DFT-r2SCAN predicts that monoclinic MnAsS (P2_1/c) has an electric field gradient Vzz at Mn of 1.02 ×10²¹ V/m², a Mn quadrupolar asymmetry parameter ηQ of 0.54, a size of the Mn NMR quadrupolar coupling CQ of 8.14 MHz, a highest-frequency Mn NQR line of 2.32 MHz, an electric field gradient Vzz at As of 31.3 ×10²¹ V/m² and an As quadrupolar asymmetry parameter ηQ of 0.19.